First-principles data

| Formula | Symmetry | Theory | Maximum on-site magnetic moment [Bohr magnetons] | Magnetisation μ$_{0M}$ [T] | Ferromagnetic stabilization energy relative to the lowest competing magnetic order [meV per magnetic atom] |
|---|---|---|---|---|---|
| CuCr2O7 | Cmcm | r²SCAN+U | 0.66 | 0.00 | -1 |
| FeCrO$_{3}$ | R3c | r²SCAN+U | 3.89 | 0.00 | -140 |
| Co4 Na1 O5 | Pm, No. 6 | r²SCAN+U | 2.59 | 0.00 | -56.3 |
| Eu$_{2}$AlUO$_{6}$ | Fm-3m | r2SCAN meta-GGA | 6.85 | 1.33 | 5 |